{"formula": "InGaZnO₄ (amorphous)", "case": "O atom (bonded to 2 Ga and 1 Zn; 2.94 Å from the defect) at interstitial H (charge -1; as a hydroxyl; nearest metals Zn at 2.4 Å, Ga at 2.4 Å, Zn at 2.7 Å, In at 3.1 Å and In at 3.3 Å)", "xc": "r2SCAN", "remark": "not checked against measurements; a learned potential made the glass; metals trap two of the electrons, and in HSE06 such forms are almost never as stable as charge +1; includes a lasting rearrangement of the glass; without the cell's charged background, about 0.2 eV higher per unit of positive charge; with the core hole its sign may differ", "O 1s binding energy shift without final-state effects, relative to the O average in the defect-free film [eV]": 0.31, "initial-state O 1s core-level shift (CLS) from the same atom's binding energy in the pristine structure [eV]": -0.12}